formula	symmetry	theory	mixing energy relative to InN and AlN in the F-43m structure [meV atom⁻¹]
AlInN<sub>2</sub>	P-4m2	PBE+D2	68.68